## LaGe in Cmcm, (021) surface
RPBE results
remark: on (021), N next to La, H to Ge and La
DFT-RPBE NH$_{3}$ dissociation barrier starting from the gas-phase molecule: 0.27 eV
dissociation barrier of adsorbed NH$_{3}$ (RPBE): 0.81 eV
NH$_{3}$ dissociation TS energy (RPBE): 0.27 eV
RPBE energy of NH$_{3}$ fragments coadsorbed on neighboring sites: -0.47 eV

## Sc$_{4}$AsTe$_{3}$ in No. 65, (201)-oriented surface
RPBE results
remark: on (201), N next to Sc, H to As and Sc
DFT-RPBE NH$_{3}$ dissociation barrier starting from the gas-phase molecule: 0.82 eV
dissociation barrier of adsorbed NH$_{3}$ (RPBE): 1.49 eV
NH$_{3}$ dissociation TS energy (RPBE): 0.823 eV
RPBE energy of NH$_{3}$ fragments coadsorbed on neighboring sites: 0.79 eV

## Ba$_{4}$Mg in No. 139, (001)-oriented surface
RPBE results
remark: on the second side of (001), next to Ba
DFT-RPBE NH$_{3}$ dissociation barrier starting from the gas-phase molecule: 0.72 eV
dissociation barrier of adsorbed NH$_{3}$ (RPBE): 1.14 eV
NH$_{3}$ dissociation TS energy (RPBE): 0.721 eV
RPBE energy of NH$_{3}$ fragments coadsorbed on neighboring sites: -1.54 eV

## Sc$_{2}$InSe in No. 194, (10$\bar{1}$0)-oriented surface
RPBE results
remark: on (10−10), next to Sc
DFT-RPBE NH$_{3}$ dissociation barrier starting from the gas-phase molecule: 0.26 eV
dissociation barrier of adsorbed NH$_{3}$ (RPBE): 0.99 eV
NH$_{3}$ dissociation TS energy (RPBE): 0.262 eV